Computed values

Ta3W6NbNi2 in Immm by PBEsol => formation enthalpy 0.1 eV atom⁻¹
intermetallic TiCu<sub>2</sub>Al in P4mm by MS2 => DOS within ~0.2 eV of E<sub>F</sub> 0.589 states/eV per atom, Fermi velocity averaged over the Fermi surface 3.880 10⁵ m/s
CdSiBi<sub>2</sub> in I-42d, -1% strain applied along the [100] axis by r2SCAN => cell parameter along the c axis 12.50 Å, ρ<sub>calc</sub> 6.909 g cm⁻³, mean nearest-neighbor separation 2.749 Å, minimum first-shell distance around Cd 2.896 Å, longest center-to-vertex distance in the Cd coordination polyhedron 2.896 Å, mean lateral strain ε<sub>lat</sub> 0.375 %
Y4Au3Li in P4/mmm by PET-MAD-S 1.6 (machine-learned potential) => lowest q = 0 optical phonon frequency ν<sub>opt</sub> (minus sign if imaginary) 37.36 cm⁻¹
titanium(III) sulfide in R-3m by rVV10 (remark: doubtful: it relaxed to a cell whose proportions differ from the given one's by over 8%) => formation enthalpy -1.4 eV atom⁻¹
RbKCaH4 in I4mm by SevenNet-l3i5 (machine-learned potential) => lowest q = 0 optical phonon frequency ν<sub>opt</sub> (minus sign if imaginary) 68.87 cm⁻¹
ordered Sn<sub>0.2</sub>Ge<sub>0.8</sub>S<sub>0.4</sub>Te<sub>0.6</sub> in Cm by HSE06 => theoretical energy band gap 0.5 eV
ordered Sn<sub>0.125</sub>Si<sub>0.875</sub> in Amm2 by vdW-DF-cx (remark: doubtful: the gap is so narrow that the bands may be crossed or inverted) => theoretical energy band gap 0.1 eV
CuZr<sub>2</sub>Sb<sub>3</sub> (copper zirconium antimonide) in P-4m2 by r2SCAN => DOS within ~0.2 eV of E<sub>F</sub> 0.489 states/eV per atom
CaMgGa3 in I-4m2, on the lattice of CaZnGa3 by HSE06 => lowest q = 0 optical phonon frequency ν<sub>opt</sub> (minus sign if imaginary) 96.05 cm⁻¹
GaAl<sub>2</sub>P<sub>3</sub> (gallium aluminum phosphide) in I-4m2, ε<sub>biax</sub> = +2% in the (001) plane, all other strains zero by PBEsol+D3(BJ) => strain energy per atom 9.805 meV atom⁻¹, average in-plane normal stress (+ tensile, − compressive) 3.774 GPa
Sc2Ni2Ge in Immm, +1% biaxial strain in the (010) plane by PBEsol (remark: without LO-TO splitting) => highest Γ-point phonon frequency 278 cm⁻¹
ordered In<sub>0.5</sub>Ga<sub>0.5</sub>Te in P3m1, -2.4% (0001) biaxial strain by r²SCAN+D3(BJ) => strain energy per atom 9.890 meV atom⁻¹, average in-plane normal stress (+ tensile, − compressive) -2.076 GPa
orthorhombic tungsten diphosphide by r2SCAN => longest center-to-vertex distance in the W coordination polyhedron 2.507 Å
LaPt2Ge2 in I4/mmm by AM05 => DOS within ~0.2 eV of E<sub>F</sub> 0.618 states/eV per atom
Ta3Ti3CN2 in P3m1 by PET-OMAD-S (machine-learned potential) => elastic stiffness constant C<sub>44</sub> 86.33 GPa, ν<sub>H</sub> 0.290, longitudinal wave velocity of the polycrystalline aggregate 5.674 km s⁻¹, transverse elastic wave velocity in the polycrystal 3.088 km s⁻¹, Debye temperature from elastic constants 439.2 K